First-principles data

r²SCAN+rVV10 predicts that Fm-3m Al(100) on Pm-3m ScRh3(111), fit 4 has a work of interfacial separation of 4.24 J/m², a minimum interfacial distance of 2.42 Å and a work function of Al minus that of ScRh₃ of -0.0336 eV. r²SCAN+rVV10 gives SnO₂(110) on an AlTaO₄(010) substrate a work of interfacial separation of 1.28 J/m², a minimum interfacial distance of 1.81 Å and a potential step due to the interface dipole of 0.412 eV. r²SCAN+rVV10 gives HfN(100) on a RuAs₂(101) substrate a minimum interfacial distance of 2.58 Å and a potential step due to the interface dipole of -2.64 eV. r²SCAN+rVV10 predicts that SrPd₂(111) on a monoclinic MoO₂(101̄) substrate, fit 2 has a work of interfacial separation of 1.75 J/m², a minimum interfacial distance of 2.10 Å and a work function of SrPd₂ minus that of MoO₂ of -1.95 eV. r²SCAN+rVV10 gives LiF(100) on a CaTe(100) substrate a work of interfacial separation of 0.263 J/m², a minimum interfacial distance of 2.70 Å and a potential step due to the interface dipole of -1.28 eV. r²SCAN+rVV10 gives Fm-3m Pt(111) on P-6m2 InSe(0001) (remark: this method failed a lab check: work of separation) a work of interfacial separation of 0.863 J/m². r²SCAN+rVV10 with HSE06 band edges predicts that Immm Li2PdO2(001) on C2/m Ga2O3(100) has a ΔEv (Li₂PdO₂ relative to Ga₂O₃) of 1.71 eV and a ΔEc (Li₂PdO₂ relative to Ga₂O₃) of 0.789 eV. r²SCAN+rVV10 gives Ti(0001) on a Ca₂Sn(100) substrate (remark: this method failed a lab check: work of separation) a work of interfacial separation of 1.59 J/m². r²SCAN+rVV10 with HSE06 band edges gives ZnGeAs₂(110) with a PbTe(110) overlayer a ΔEv (PbTe relative to ZnGeAs₂) of -0.0632 eV and a ΔEc (PbTe relative to ZnGeAs₂) of -0.699 eV. r2SCAN meta-GGA gives the interface between MoPb and a-Al₂O₃ (remark: a learned potential made the glass; this method failed a lab check: effective work function on HfO₂) an eWF of 4.21 eV. r²SCAN+rVV10 predicts that GaAs(110) on a SiB₃(110) substrate has a work of interfacial separation of 1.86 J/m², a minimum interfacial distance of 2.01 Å and a potential step due to the interface dipole of 0.537 eV. r²SCAN+rVV10 with HSE06 band edges predicts that CaMg₂Bi₂(0001) with an YI₃(0001) overlayer has a ΔEv (YI₃ relative to CaMg₂Bi₂) of -3.43 eV and a ΔEc (YI₃ relative to CaMg₂Bi₂) of -0.619 eV. r²SCAN+rVV10 with HSE06 band edges predicts that P63mc ZnO(10-10) on I41/amd TbVO4(110) (remark: 4f levels left out) has a ΔEv (ZnO relative to TbVO₄) of 0.879 eV and a ΔEc (ZnO relative to TbVO₄) of -1.05 eV. r²SCAN+rVV10 predicts that Mg(0001) on a RbLaS₂(0001) substrate, fit 2 has a minimum interfacial distance of 3.94 Å and a potential step due to the interface dipole of 1.47 eV. r²SCAN+rVV10 gives Co₂FeGa(110) on a Ba₃As₁₄(010) substrate (remark: this method failed a lab check: work of separation) a work of interfacial separation of 1.97 J/m². r²SCAN+rVV10 with HSE06 band edges gives a MoSi₂(110) contact to 1L-α-In₂Se₃ (octahedral In down) (remark: this method failed a lab check: a barrier's change between two contacts, against spectra) an electron Schottky barrier of -0.558 eV and a hole Schottky barrier of 2.10 eV. r²SCAN+rVV10 predicts that Ag(111) on a BaNb₂O₆(010) substrate has a minimum interfacial distance of 2.40 Å and a potential step due to the interface dipole of 0.561 eV. r²SCAN+rVV10 with HSE06 band edges gives TiN(001) on Sr-ended SrZrO3(010) (orthorhombic perovskite structure) an electron Schottky barrier of 0.574 eV. HSE06 with r²SCAN's spin-orbit shift predicts that a WTe₂/PdS₂ heterobilayer has a calculated bandgap of PdS₂ of 2.21 eV and a calculated bandgap of WTe₂ of 1.14 eV. r²SCAN+rVV10 gives Be(0001) on an InGaP₂(100) [zincblende (110)] substrate (remark: this method failed a lab check: work of separation) a work of interfacial separation of 1.38 J/m². r²SCAN+rVV10 gives P63/mmc Re(0001) on P21212 As2SO6(001) (remark: this method failed a lab check: work of separation) a work of interfacial separation of 1.11 J/m². r²SCAN+rVV10 gives Pm-3m Mg3NF3(100) on Fd-3m Ge(110), fit 2 a work of interfacial separation of 0.444 J/m², a minimum interfacial distance of 2.08 Å and a potential step due to the interface dipole of -1.79 eV. r2SCAN meta-GGA gives Pd₆Cu₃Sn (space group P2₁/m) a volume of 14.4 Å3/atom. r²SCAN+rVV10 with HSE06 band edges gives ScNbO₄(110) with a Ba₄As₂O(001) overlayer a ΔEv (Ba₄As₂O relative to ScNbO₄) of 4.51 eV and a ΔEc (Ba₄As₂O relative to ScNbO₄) of 0.508 eV.